Calculated properties

Task: estimate the SevenNet-l3i5 (machine-learned potential) result for a (100)-oriented niobium diarsenide surface (space group C2/m, No. 12) (film thickness 12.2 Å).
Answer: surface formation energy 1.3 J m⁻²

Task: estimate the r²SCAN result for a Bi-on-Sn substitution (site 1 of 3) in SiSn (space group P3m1, No. 156) (substituted fraction x = 1/12) (remark: doubtful: it includes the strain energy of another functional's geometry).
Answer: substitution energy 1.1 eV

Q: What does GGA-PBE give for a (001)-oriented yttrium niobate surface (space group P2/c, No. 13) (film thickness 7.9 Å) (remark: doubtful: it includes the strain energy of another functional's geometry)?
A: The surface formation energy is 0.8 J m⁻².

Q: What does PET-MAD-S 1.6 (machine-learned potential) give for a sheet of SnPt4Se10 (space group C2/m) (1 layer) (remark: doubtful: it includes the strain energy of another functional's geometry)?
A: The E_form is -0.4 eV atom⁻¹.